Calculated properties

Crystal & System & Theory & Remark & ⁷¹Ga quadrupole coupling C_Q (eQV_zz/h) [MHz] & Asymmetry parameter of the nuclear quadrupole interaction \\
\hline
underdense amorphous InGaZnO$_{4}$ of density 5.24 g/cm³ & Ga atom (bonded to 5 O; 3.66 Å from the defect) at an O vacancy holding one H (charge +1; as H on metal; the missing O was bonded to 1 Ga and 2 Zn; nearest metals Ga at 1.6 Å, Zn at 2.0 Å, Zn at 2.1 Å, Zn at 3.4 Å and Ga at 3.6 Å) & r²SCAN & such values missed their lab check; a learned potential made the glass; the sign means little, as η is near 1 & -12.3 & 0.92 \\